Calculated properties

[transition-state theory on rev-vdW-DF2//r2SCAN+rVV10] OH-terminated wurtzite ZnO(0001) with a bridging hydroxyl density of 5.6 nm⁻², reaction HfCl4 → HfCl3* + Cl* at a full inhibitor layer of butanethiol (bound by BuSH + OH* → C4H9S* + H2O; 5.5 per nm²), lateral cell area 1.44 nm², under 10 Pa of gas (remark: not checked against measurements; a higher saddle may lie on the way; an unconfirmed saddle; in the adsorbed product the ligand only bridges to the surface; other bonds change too; the polar slab has an unscreened field; the product can fall back, so it assumes a further step that takes 1 s; with estimated vibrations): base-10 logarithm of the per-site net rate in s⁻¹ at 150 °C, assuming no competing reactions = -38.0, base-10 logarithm of the per-site net rate in s⁻¹ at 250 °C, assuming no competing reactions = -33.3, base-10 logarithm of the per-site net rate in s⁻¹ at 350 °C, assuming no competing reactions = -30.1